DFT results

r2SCAN+rVV10 predicts that a surface O atom (bonded to H and Si, and to Al of the adsorbate; donating an H bond to O; 0.1 Å above the adsorbate-free surface's top heavy atom) beside intact adsorbed AlEt3 on (0001) face of low quartz (α-SiO2), terminated by geminal silanols at 9.7 per nm² (surface concentration Γ = 0.70 nm⁻²) has a bond length O-H of 0.99 Å, a bond length O-Si of 1.67 Å, a bond length O-Al (to the adsorbate) of 1.98 Å and a hydrogen-bond length from H to its acceptor (donated to O) of 1.84 Å.